Calculated properties

Crystal; Symmetry; System; Functional; Remark; top zone-centre optical mode [cm⁻¹]
AlB₃As₄; R3m, No. 160; under an applied pressure of 16 GPa; MACE-MPA-0 (machine-learned potential); without LO-TO splitting; 615